According to PBE0-D3(BJ), the gas-phase reaction MoI5 → MoI4 + I has a Mo-I distance to the leaving ligand in the reactant of 2.642 Å, a total Wiberg-Mayer bond order to the leaving ligand of 0.98, a relaxed force constant of the bond that breaks of 131 N/m, a Bader charge on the leaving ligand in the reactant of -0.28 e and an electronic dissociation energy to unrelaxed fragments of 178 kJ/mol.